When the Pnma CaSnO<sub>3</sub>(001)/Pnma YFeO<sub>3</sub>(001) interface is calculated with r2SCAN+rVV10, the W<sub>sep</sub> is 3.12 J m⁻², the minimum distance across the interface d<sub>min</sub> is 2.00 angstrom and the interface dipole is -0.0339 eV. We ran r2SCAN+rVV10 with HSE06 band edges on the P6<sub>3</sub>mc GaN(11-20)/Pca2<sub>1</sub> HfO<sub>2</sub>(210) heterojunction and found that its valence-band offset (GaN minus HfO<sub>2</sub>) is 1.75 eV and its conduction-band offset (GaN minus HfO<sub>2</sub>) is -1.09 eV. In the lab, the interface of GaN with HfO2 shows a valence band offset of 0.3 eV (in size) and a conduction band offset of 1 eV (HfO2's edge is the higher, plasma-enhanced ALD film, in situ XPS/UPS). We ran r2SCAN+rVV10 on P-3m1 NiTe2(0001) on F-43m ZnS(111)A and found that its minimum distance across the interface d<sub>min</sub> is 2.90 angstrom and its interface dipole is -0.372 eV. We ran r2SCAN+rVV10 with HSE06 band edges on an In2Se3-tet/HfNBr van der Waals heterostructure and found that its conduction-band offset (In<sub>2</sub>Se<sub>3</sub>-tet minus HfNBr) is 0.0371 eV. We ran r2SCAN+rVV10 on the Fm-3m Li<sub>2</sub>S(111)/Cmcm Ta<sub>3</sub>N<sub>5</sub>(001) interface and found that its W<sub>sep</sub> is 1.29 J m⁻², its minimum distance across the interface d<sub>min</sub> is 1.97 angstrom and its interface dipole is -1.24 eV. We ran r2SCAN+rVV10 on the Pm-3m LaB<sub>6</sub>(111)/Cmcm NiB(010) interface and found that its W<sub>sep</sub> is 2.04 J m⁻², its minimum distance across the interface d<sub>min</sub> is 1.86 angstrom and its ΔΦ (LaB<sub>6</sub> relative to NiB) is -1.16 eV. We ran r2SCAN+rVV10 with HSE06 band edges on the P2<sub>1</sub>/c La<sub>2</sub>Si<sub>2</sub>O<sub>7</sub>(011)/I4mm BaSrTi<sub>2</sub>O<sub>6</sub>(100) [perovskite (110)] heterojunction and found that its valence-band offset (La<sub>2</sub>Si<sub>2</sub>O<sub>7</sub> minus BaSrTi<sub>2</sub>O<sub>6</sub>) is -0.350 eV and its conduction-band offset (La<sub>2</sub>Si<sub>2</sub>O<sub>7</sub> minus BaSrTi<sub>2</sub>O<sub>6</sub>) is 3.29 eV. When the Fm-3m LiCl(100)/Fm-3m LaN(100) interface is calculated with r2SCAN+rVV10, the W<sub>sep</sub> is 0.754 J m⁻², the minimum distance across the interface d<sub>min</sub> is 2.60 angstrom and the interface dipole is 1.17 eV. When NiGe on ZnS(110) is calculated with r2SCAN, the specific interface energy γ<sub>i</sub> is 1.38 J m⁻². We ran r2SCAN+rVV10 on the Fm-3m KCl(110)/Pnma SrGd<sub>2</sub>O<sub>4</sub>(001) interface, lattice match 2 and found that its W<sub>sep</sub> is 0.513 J m⁻², its minimum distance across the interface d<sub>min</sub> is 2.60 angstrom and its interface dipole is -0.724 eV. We ran r2SCAN+rVV10 on MoSSe on Mo0.5W0.5Se2 and found that its interlayer binding energy is 17.5 meV Å⁻², its interfacial distance is 3.54 angstrom and its interface dipole is -0.0146 eV. We ran HSE06 on Pb<sub>3</sub>Cd<sub>4</sub>Te<sub>5</sub>F<sub>4</sub> (No. 115) and found that its calculated smallest valence-to-conduction band separation at the same k-point is 1.95 eV and its calculated electronic band gap E<sub>g</sub> with SOC included is 1.38 eV. When the (105) surface of Th2Zr2Ir (I4/mmm) is calculated with r2SCAN, the specific surface energy is 0.9 J m⁻². We ran r2SCAN on Hf<sub>4</sub>Ni<sub>2</sub>O (No. 227) and found that its net magnetization is 0.0 μB/atom. When ZrCoSi (No. 62) is calculated with r2SCAN, the −ΔE for reaction with Mg(s) is 0.00 eV per Mg atom and the first-step mass gain due to Mg uptake is 0.0 %. We ran r2SCAN+rVV10 with HSE06 band edges on the VS<sub>2</sub>/1L-TiS<sub>3</sub> junction (remark: this method failed a lab check: a barrier's change between two contacts, against spectra) and found that its n-type Schottky barrier height is 0.830 eV and its p-type Schottky barrier height is 0.285 eV.